According to r2SCAN meta-GGA, CdZn2STe2 in I-4m2, #119 (+3% strain along the [001] axis, no transverse cell relaxation) has an energy relative to the unstrained structure of 5.342 meV atom⁻¹ and a uniaxial stress (tension positive) of 2.064 GPa.
At the Stillinger-Weber (force field) level, CdHg5S2Se4 in P1, #1 (biaxial ε∥ = +0.5%, (001) plane) shows an energy relative to the unstrained structure of 0.399 meV atom⁻¹ and an average of the two in-plane principal stresses (tension taken as positive) of 0.465 GPa.
According to r²SCAN+rVV10, Pb3CdSSe3 in Imm2 (+1% biaxial strain in the (001) plane) has an energy relative to the unstrained structure of 2.304 meV atom⁻¹ and an average of the two in-plane principal stresses (tension taken as positive) of 1.344 GPa.
According to optB88-vdW, CaZn2P2 in P-3m1, #164 (+3% uniaxial deformation along [11-20]) has an energy relative to the unstrained structure of 6.756 meV atom⁻¹ and a uniaxial stress (tension positive) of 3.526 GPa.
At the vdW-DF-cx level, kesterite CZTS (-1.5% uniaxial deformation along [001]) shows an energy relative to the unstrained structure of 0.671 meV atom⁻¹ and a uniaxial stress (tension positive) of -0.698 GPa.
At the MACE-MPA-0+D3(BJ) (machine-learned potential) level, GeCu2O4 in C2/c, #15 (+2.4% uniaxial deformation along [100]) shows an energy relative to the unstrained structure of 3.752 meV atom⁻¹ and a uniaxial stress (tension positive) of 4.561 GPa.
According to PET-OMat-S (machine-learned potential), Ag3TaSSe3 in R3m, #160 (biaxial ε∥ = -1.5%, (0001) plane) has an energy relative to the unstrained structure of 1.316 meV atom⁻¹ and an average of the two in-plane principal stresses (tension taken as positive) of -0.461 GPa.
According to DFT (PBEsol), anatase (titanium dioxide) (-0.75% uniaxial deformation along [100]) has an energy relative to the unstrained structure of 0.462 meV atom⁻¹ and a uniaxial stress (tension positive) of -1.756 GPa.
At the AM05 level, B8 magnesium telluride (biaxial ε∥ = +1.5%, (11-20) plane) shows an energy relative to the unstrained structure of 3.145 meV atom⁻¹ and an average of the two in-plane principal stresses (tension taken as positive) of 1.297 GPa.
According to GFN1-xTB (tight binding), Pd (palladium) (+1.6% strain along the [111] axis, no transverse cell relaxation) has an energy relative to the unstrained structure of 2.344 meV atom⁻¹ and a uniaxial stress (tension positive) of 2.634 GPa.
At the PET-OMAD-S (machine-learned potential) level, orthorhombic copper germanide (biaxial ε∥ = +2%, (010) plane) shows an energy relative to the unstrained structure of 4.944 meV atom⁻¹ and an average of the two in-plane principal stresses (tension taken as positive) of 3.210 GPa.
At the DFT (PBEsol) level, Ca2SSe in P4/mmm, #123 (biaxial ε∥ = +1.5%, (001) plane) shows an energy relative to the unstrained structure of 4.408 meV atom⁻¹ and an average of the two in-plane principal stresses (tension taken as positive) of 1.929 GPa.
According to MACE-MPA-0 (machine-learned potential), CdZn7Se2Te6 in Pmm2, #25 ((010) biaxial strain, ε∥ = +1.6%, ε⊥ = 0) has an energy relative to the unstrained structure of 4.809 meV atom⁻¹ and an average of the two in-plane principal stresses (tension taken as positive) of 1.597 GPa.
According to BEEF-vdW, MgGa2GeN4 in I-42m (-1.5% uniaxial strain along [001], other dimensions held) has an energy relative to the unstrained structure of 1.919 meV atom⁻¹ and a uniaxial stress (tension positive) of -3.245 GPa.
According to PET-OMat-S (machine-learned potential), MgCu2SiS4 in I-42m (+2.25% biaxial strain in the (001) plane, other dimensions held) has an energy relative to the unstrained structure of 9.871 meV atom⁻¹ and an average of the two in-plane principal stresses (tension taken as positive) of 3.523 GPa.
According to PET-OMat-S (machine-learned potential), NaH3N3C3O3Cl in R3m (-2.25% biaxial strain in the (0001) plane, other dimensions held) has an energy relative to the unstrained structure of 3.148 meV atom⁻¹ and an average of the two in-plane principal stresses (tension taken as positive) of -1.593 GPa.
According to DFT (PBEsol), SnGeSi6 in P-42m, #111 ((001) biaxial strain, ε∥ = +2.4%, ε⊥ = 0) has an energy relative to the unstrained structure of 13.90 meV atom⁻¹ and an average of the two in-plane principal stresses (tension taken as positive) of 4.053 GPa.
At the r2SCAN meta-GGA level, fergusonite lutetium niobate (biaxial ε∥ = +2%, (001) plane) shows an energy relative to the unstrained structure of 5.004 meV atom⁻¹ and an average of the two in-plane principal stresses (tension taken as positive) of 2.973 GPa.
According to BEEF-vdW, Zr2SnPtSe8 in P3m1, #156 ((0001) biaxial strain, ε∥ = +3%, ε⊥ = 0) has an energy relative to the unstrained structure of 17.69 meV atom⁻¹ and an average of the two in-plane principal stresses (tension taken as positive) of 3.247 GPa.
According to MS1, Ruddlesden-Popper Ba2SnO4 in I4/mmm (+1.5% uniaxial strain along [100]) has an energy relative to the unstrained structure of 1.500 meV atom⁻¹ and a uniaxial stress (tension positive) of 2.253 GPa.
At the MS0 level, KCd2InSe4 in I-42m, #121 (biaxial ε∥ = +3%, (001) plane) (remark: doubtful: it relaxed to a cell whose proportions differ from the given one's by over 8%) shows an energy relative to the unstrained structure of 3.166 meV atom⁻¹ and an average of the two in-plane principal stresses (tension taken as positive) of 0.509 GPa.
According to DFT (PBEsol), Ga3AlAsSb3 in Pmm2 (+2.4% biaxial strain in the (100) plane) has an energy relative to the unstrained structure of 9.896 meV atom⁻¹ and an average of the two in-plane principal stresses (tension taken as positive) of 2.363 GPa.
According to PET-OMat-S (machine-learned potential), Ag10InSn in C2/m, #12 (biaxial ε∥ = -3%, (001) plane) has an energy relative to the unstrained structure of 3.625 meV atom⁻¹ and an average of the two in-plane principal stresses (tension taken as positive) of -1.394 GPa.
According to PET-OMat-S (machine-learned potential), B20 RuGe in P213 (+2.25% biaxial strain in the (111) plane, other dimensions held) has an energy relative to the unstrained structure of 17.25 meV atom⁻¹ and an average of the two in-plane principal stresses (tension taken as positive) of 7.938 GPa.